1. CsRh2Sb2 (I4/mmm): r²SCAN cell volume per atom 28.1 Å³/atom
2. sodium copper nickel oxide Na5Cu2Ni3O10 (P-1): r2SCAN+U cell volume per atom 9.9 Å³/atom
3. Ce4C2Cl5 (Immm): r2SCAN+rVV10 ρ 4.89 g/cc, E_hull (compound itself excluded from the hull) -26 meV per atom, cohesion energy 5.52 eV/atom, DOS(EF) 0.21 per eV per atom
4. copper gold fluoride CuAuF5 (C2/c): PBE formation energy per atom -1.25 eV/atom